Calculated properties

Within r²SCAN + SOC, CB electrons in KB₅O₆(OH)₄·2H₂O in Aea2, #41 is found to have a Seebeck coefficient at 300 K and a carrier concentration of 1e+18 cm⁻³ of -427 μV/K, a Seebeck coefficient at 300 K and a carrier concentration of 1e+19 cm⁻³ of -234 μV/K and a Seebeck coefficient at 300 K and a carrier concentration of 1e+20 cm⁻³ of -79 μV/K.